DFT results

Sr5Ca4MgTe10 [P-1] by r2SCAN with the gap of HSE06, with independent particles → film's extinction coefficient k at 248 nm 1.43, film's refractive index n at 248 nm 2.87
orthorhombic OsBeGe [Fdd2] by DFT-HSE06 → computed band gap 1.59 eV
rhombohedral Mg₉MnO₈(AsO₄)₂ [R3̄m] by r2SCAN+U+rVV10 → computed band gap 3.79 eV
Sr4TiTa3O12 [Im-3m], (321) surface by DFT-r2SCAN → surface energy 1.44 J/m2